PBEsol+D3(BJ) gives ordered HgSe$_{0.75}$Te$_{0.25}$ (No. 156) (remark: doubtful: it includes the strain energy of another functional's geometry) an energy of formation of -0.11 eV/atom.
LDA gives CaIn$_2$O$_4$ (calcium indium oxide) (No. 227) (remark: doubtful: it includes the strain energy of another functional's geometry) an energy of formation of -2.30 eV/atom.
LDA predicts that AgCsF$_6$Hf (No. 149) has an energy of formation of -3.26 eV/atom.
PBEsol predicts that AgAlBr$_6$Rb$_2$ (No. 225) has an energy of formation of -1.34 eV/atom.
MACE-MPA-0 (machine-learned potential) gives LaInO$_3$ (lanthanum indium oxide) (No. 167) an energy of formation of -2.63 eV/atom.
r2SCAN predicts that CdPb3S3Se (R3m) has an energy of formation of -0.68 eV/atom.
PBEsol gives Ge$_2$HfTi$_2$V (No. 115) an energy of formation of -0.53 eV/atom.
Measurements on AgInSe2 (I-42d) find a formation enthalpy of -241.8 kJ/mol. PET-OMat-S (machine-learned potential) gives chalcopyrite AISe an energy of formation of -0.43 eV/atom.